First-principles data

crystal & space group & case & functional & V/N [Å³ per atom] \\
\hline
intermetallic Hf2PtPd & Amm2 & - & r2SCAN+SOC & 18.5 \\
magnesium cadmium sulfide (MgCd3S4) & R3m & -1.5% (10-10) biaxial strain & HISS & 24.1 \\